PBEsol predicts that wurtzite Al$_{0.67}$Sc$_{0.33}$N alloyed with Y at 16.7% of the cation sites ((0001) film, 0% biaxial strain, Al$_{24}$Sc$_{16}$Y$_{8}$N$_{48}$ SQS cell, homogeneous polarization switching via the h-BN-like structure) has a P$_{s}$ along c (ΔP/2) of 85.5 μC cm⁻².